Computed values

[r²SCAN] GaSb (F-43m) with Zn on 1.56% of the Ga sites (2.7×10²⁰ cm⁻³), periodic array of neutral dopants, at the undoped r2SCAN+rVV10 lattice, no spin-orbit coupling (remark: not checked against measurements): shift of the valence band edge on doping (aligned at the host's cores) = 0.037 eV, spectral weight kept by the valence band edge = 99 %, share of the valence band edge on Zn = 0.7 %, shift of the conduction band edge on doping (aligned at the host's cores) = 0.031 eV, spectral weight kept by the conduction band edge = 98 %, share of the conduction band edge on Zn = 0.2 %
[LAK on r2SCAN geometries] cubic BN (F-43m) with Se/(Se+N) = 1.56% (1.3×10²¹ cm⁻³), neutral dopants on a regular lattice, r2SCAN cell of the dopant-free crystal, SOC off (remark: not checked against measurements): shift of the valence band edge on doping (aligned at the host's cores) = 0.081 eV, spectral weight kept by the valence band edge = 92 %, share of the valence band edge on Se = 5.5 %, shift of the conduction band edge on doping (aligned at the host's cores) = -0.151 eV, spectral weight kept by the conduction band edge = 99 %, share of the conduction band edge on Se = 3.7 %
[TASK on r2SCAN geometries] Hf-substituted GaAs (F-43m, Ga-site dopant fraction 6.25%, dopant concentration 1.4×10²¹ cm⁻³), neutral dopants on a regular lattice, r2SCAN cell of the dopant-free crystal, SOC off (remark: not checked against measurements): shift of the valence band edge on doping (aligned at the host's cores) = -0.202 eV, spectral weight kept by the valence band edge = 91 %, share of the valence band edge on Hf = 5.0 %, spin splitting of the valence band edge (minority minus majority) = 0.032 eV, shift of the conduction band edge on doping (aligned at the host's cores) = 0.136 eV, spectral weight kept by the conduction band edge = 88 %
[LAK on r2SCAN geometries] anatase TiO2 (I41/amd) with H/(H+O) = 0.781% (4.6×10²⁰ cm⁻³), neutral dopants on a regular lattice, r2SCAN cell of the dopant-free crystal, SOC off (remark: not checked against measurements): shift of the valence band edge on doping (aligned at the host's cores) = -0.025 eV, spectral weight kept by the valence band edge = 97 %, share of the valence band edge on H = 0.0 %, shift of the conduction band edge on doping (aligned at the host's cores) = 0.019 eV, spectral weight kept by the conduction band edge = 99 %, share of the conduction band edge on H = 0.0 %
[r²SCAN] P63mc 4H-SiC with 2.78% Ti occupancy of the Si sublattice (1.3×10²¹ cm⁻³), ordered array of neutral impurities on quasi-cubic (k) sites, 4 nearest-neighbor C, pure host's r2SCAN lattice, local symmetry 3m, spin-orbit coupling neglected (remark: not checked against measurements; another form is close in energy, and other methods may prefer it): shift of the valence band edge on doping (aligned at the host's cores) = -0.078 eV, spectral weight kept by the valence band edge = 95 %, share of the valence band edge on Ti = 1.3 %, shift of the conduction band edge on doping (aligned at the host's cores) = -0.113 eV, spectral weight kept by the conduction band edge = 74 %, share of the conduction band edge on Ti = 35 %
[TASK on r2SCAN geometries] Zn2SnO4 (P4122) with Hf on 12.5% of the Zn sites (3.1×10²¹ cm⁻³), periodic array of neutral dopants, site beside 6 O, at the undoped r2SCAN lattice, site symmetry 1, no spin-orbit coupling (remark: not checked against measurements; another form is close in energy, and other methods may prefer it): shift of the valence band edge on doping (aligned at the host's cores) = -0.095 eV, spectral weight kept by the valence band edge = 64 %, share of the valence band edge on Hf = 0.3 %
[TASK on r2SCAN+rVV10 geometries] 2H-MoSe2 (P63/mmc) with Sb on 1% of the Se sites (3.2×10²⁰ cm⁻³), bulk layered crystal, periodic array of neutral dopants, at the undoped r2SCAN+rVV10 lattice, no spin-orbit coupling (remark: not checked against measurements): shift of the valence band edge on doping (aligned at the host's cores) = 0.040 eV, spectral weight kept by the valence band edge = 97 %, share of the valence band edge on Sb = 1.8 %, shift of the conduction band edge on doping (aligned at the host's cores) = 0.007 eV, spectral weight kept by the conduction band edge = 99 %, share of the conduction band edge on Sb = 0.2 %
[r²SCAN] Si3Ge (P-4m2) with a substitutional N concentration of 1.9×10²⁰/cm³ (0.521% of Si lattice sites), ordered-alloy host, neutral dopant superlattice, 4 Si nearest neighbors, lattice fixed at the undoped r2SCAN value, Cs site, without SOC (remark: not checked against measurements): shift of the valence band edge on doping (aligned at the host's cores) = -0.004 eV, spectral weight kept by the valence band edge = 93 %, share of the valence band edge on N = 0.5 %, spin splitting of the valence band edge (minority minus majority) = -0.013 eV, shift of the conduction band edge on doping (aligned at the host's cores) = 0.005 eV, spectral weight kept by the conduction band edge = 99 %
[HSE06 on r2SCAN geometries] SiGe (F-43m) with Se replacing 3.12% of the Si atoms (7.3×10²⁰ cm⁻³), ordered alloy, periodic dopants (q = 0, site sym. -43m), undoped r2SCAN cell, w/o SOC (remark: not checked against measurements; its carriers are neither clearly free nor bound): shift of the valence band edge on doping (aligned at the host's cores) = -0.095 eV, spectral weight kept by the valence band edge = 97 %, share of the valence band edge on Se = 2.0 %
[TASK on r2SCAN geometries] InP (F-43m) with Pb replacing 3.12% of the In atoms (6.1×10²⁰ cm⁻³), periodic impurity array (q = 0), undoped r2SCAN+rVV10 latt. params., w/o SOC (remark: not checked against measurements): shift of the valence band edge on doping (aligned at the host's cores) = -0.004 eV, spectral weight kept by the valence band edge = 99 %, share of the valence band edge on Pb = 0.6 %, spin splitting of the valence band edge (minority minus majority) = 0.030 eV
[TASK on r2SCAN geometries] cubic SrTiO3 (Pm-3m) with Zr/(Zr+Ti) = 6.25% (1.0×10²¹ cm⁻³), neutral dopants on a regular lattice, r2SCAN cell of the dopant-free crystal, SOC off (remark: not checked against measurements; forms that distort the whole host were lower): shift of the valence band edge on doping (aligned at the host's cores) = -0.023 eV, spectral weight kept by the valence band edge = 100 %, share of the valence band edge on Zr = 0.0 %, shift of the conduction band edge on doping (aligned at the host's cores) = 0.045 eV, spectral weight kept by the conduction band edge = 84 %, share of the conduction band edge on Zr = 0.6 %
[TASK on r2SCAN geometries] GaP (F-43m) with Mg on 3.12% of the Ga sites (7.7×10²⁰ cm⁻³), periodic array of neutral dopants, at the undoped r2SCAN lattice, no spin-orbit coupling (remark: not checked against measurements): shift of the valence band edge on doping (aligned at the host's cores) = 0.069 eV, spectral weight kept by the valence band edge = 97 %, share of the valence band edge on Mg = 0.4 %, shift of the conduction band edge on doping (aligned at the host's cores) = 0.058 eV, spectral weight kept by the conduction band edge = 97 %, share of the conduction band edge on Mg = 0.2 %
[TASK on r2SCAN geometries] GaSb (F-43m) with O on 1.56% of the Sb sites (2.7×10²⁰ cm⁻³), periodic array of neutral dopants, at the undoped r2SCAN+rVV10 lattice, site symmetry 3m, no spin-orbit coupling (remark: not checked against measurements; another form is close in energy, and other methods may prefer it): shift of the valence band edge on doping (aligned at the host's cores) = -0.054 eV, spectral weight kept by the valence band edge = 92 %, share of the valence band edge on O = 0.4 %
[HSE06 on r2SCAN geometries] 4H-SiC (P63mc) with Se on 6.25% of the C sites (3.0×10²¹ cm⁻³), periodic array of neutral dopants, site beside 4 Si (hexagonal), at the undoped r2SCAN lattice, site symmetry 3m, no spin-orbit coupling (remark: not checked against measurements; the structure may be peculiar to so small a cell; another form is close in energy, and other methods may prefer it): shift of the valence band edge on doping (aligned at the host's cores) = 0.228 eV, spectral weight kept by the valence band edge = 66 %, share of the valence band edge on Se = 30 %
[TASK on r2SCAN geometries] 3C-SiC (F-43m) with Be on 6.25% of the Si sites (3.0×10²¹ cm⁻³), periodic array of neutral dopants, at the undoped r2SCAN lattice, site symmetry -43m, no spin-orbit coupling (remark: not checked against measurements; another form is close in energy, and other methods may prefer it): shift of the valence band edge on doping (aligned at the host's cores) = 0.347 eV, spectral weight kept by the valence band edge = 83 %, share of the valence band edge on Be = 4.0 %, spin splitting of the valence band edge (minority minus majority) = 0.093 eV, shift of the conduction band edge on doping (aligned at the host's cores) = 0.323 eV, spectral weight kept by the conduction band edge = 99 %
[r²SCAN] InAlP2 (P-4m2) with a substitutional Ge concentration of 6.8×10²⁰/cm³ (6.25% of Al lattice sites), chemically ordered alloy, periodic neutral impurities, r2SCAN lattice of the undoped host, spin-orbit coupling neglected (remark: not checked against measurements): shift of the valence band edge on doping (aligned at the host's cores) = -0.014 eV, spectral weight kept by the valence band edge = 100 %, share of the valence band edge on Ge = 0.4 %, spin splitting of the valence band edge (minority minus majority) = 0.016 eV, shift of the conduction band edge on doping (aligned at the host's cores) = -0.020 eV, spectral weight kept by the conduction band edge = 99 %
[LAK on r2SCAN geometries] cubic SrTiO3 (Pm-3m) with Y/(Y+Sr) = 12.5% (2.1×10²¹ cm⁻³), neutral dopants on a regular lattice, r2SCAN cell of the dopant-free crystal, SOC off (remark: not checked against measurements; forms that distort the whole host were lower): shift of the valence band edge on doping (aligned at the host's cores) = -0.100 eV, spectral weight kept by the valence band edge = 98 %, share of the valence band edge on Y = 0.2 %, shift of the conduction band edge on doping (aligned at the host's cores) = 0.105 eV, spectral weight kept by the conduction band edge = 99 %, share of the conduction band edge on Y = 1.2 %
[r²SCAN] cubic SrTiO3 (Pm-3m) with Cl on 4.17% of the O sites (2.1×10²¹ cm⁻³), periodic array of neutral dopants, at the undoped r2SCAN lattice, no spin-orbit coupling (remark: not checked against measurements; forms that distort the whole host were lower): shift of the valence band edge on doping (aligned at the host's cores) = -0.065 eV, spectral weight kept by the valence band edge = 96 %, share of the valence band edge on Cl = 3.4 %, shift of the conduction band edge on doping (aligned at the host's cores) = 0.060 eV, spectral weight kept by the conduction band edge = 89 %, share of the conduction band edge on Cl = 1.0 %
[r²SCAN] Mo_Ge-doped rutile-type GeO2 (P42/mnm) at 2.08% Ge-site occupancy (7.5×10^20 cm^-3), neutral dopants on a regular lattice, r2SCAN cell of the dopant-free crystal, SOC off (remark: not checked against measurements): shift of the valence band edge on doping (aligned at the host's cores) = -0.010 eV, spectral weight kept by the valence band edge = 100 %, share of the valence band edge on Mo = 0.0 %, spin splitting of the valence band edge (minority minus majority) = 0.005 eV, shift of the conduction band edge on doping (aligned at the host's cores) = 0.096 eV, spectral weight kept by the conduction band edge = 97 %
[LAK on r2SCAN geometries] InAlP2 (P-4m2) with a substitutional Mg concentration of 3.4×10²⁰/cm³ (3.12% of In lattice sites), chemically ordered alloy, periodic neutral impurities, r2SCAN lattice of the undoped host, spin-orbit coupling neglected (remark: not checked against measurements): shift of the valence band edge on doping (aligned at the host's cores) = 0.030 eV, spectral weight kept by the valence band edge = 97 %, share of the valence band edge on Mg = 0.3 %, shift of the conduction band edge on doping (aligned at the host's cores) = 0.030 eV, spectral weight kept by the conduction band edge = 99 %, share of the conduction band edge on Mg = 0.2 %
[TASK on r2SCAN+rVV10 geometries] 2H-MoS2 (P63/mmc) with N on 2.08% of the S sites (7.7×10²⁰ cm⁻³), bulk layered crystal, periodic array of neutral dopants, at the undoped r2SCAN+rVV10 lattice, no spin-orbit coupling (remark: not checked against measurements): shift of the valence band edge on doping (aligned at the host's cores) = 0.176 eV, spectral weight kept by the valence band edge = 80 %, share of the valence band edge on N = 5.2 %, shift of the conduction band edge on doping (aligned at the host's cores) = 0.055 eV, spectral weight kept by the conduction band edge = 93 %, share of the conduction band edge on N = 0.3 %
[HSE06 on r2SCAN geometries] AlAs (F-43m) with Si replacing 3.12% of the As atoms (6.8×10²⁰ cm⁻³), neutral dopants on a regular lattice, r2SCAN cell of the dopant-free crystal, SOC off (remark: not checked against measurements): shift of the valence band edge on doping (aligned at the host's cores) = 0.179 eV, spectral weight kept by the valence band edge = 86 %, share of the valence band edge on Si = 9.2 %, shift of the conduction band edge on doping (aligned at the host's cores) = 0.036 eV, spectral weight kept by the conduction band edge = 99 %, share of the conduction band edge on Si = 0.9 %
[LAK on r2SCAN geometries] MgZnO2 (space group 26, Pmc2₁) with an Al concentration of 6.6×10²⁰ cm⁻³ on Zn sites (3.12% of them), chemically ordered alloy, periodic neutral impurities, r2SCAN lattice of the undoped host, spin-orbit coupling neglected (remark: not checked against measurements): shift of the valence band edge on doping (aligned at the host's cores) = -0.004 eV, spectral weight kept by the valence band edge = 92 %, share of the valence band edge on Al = 0.0 %, shift of the conduction band edge on doping (aligned at the host's cores) = -0.026 eV, spectral weight kept by the conduction band edge = 100 %, share of the conduction band edge on Al = 0.7 %
[LAK on r2SCAN geometries] Zn2SnO4 (P4122) with Ge replacing 12.5% of the Sn atoms, i.e. 1.5×10²¹ Ge atoms per cm³, neutral dopants on a regular lattice, r2SCAN cell of the dopant-free crystal, SOC off (remark: not checked against measurements): shift of the valence band edge on doping (aligned at the host's cores) = 0.009 eV, spectral weight kept by the valence band edge = 98 %, share of the valence band edge on Ge = 0.1 %, shift of the conduction band edge on doping (aligned at the host's cores) = -0.024 eV, spectral weight kept by the conduction band edge = 100 %, share of the conduction band edge on Ge = 3.0 %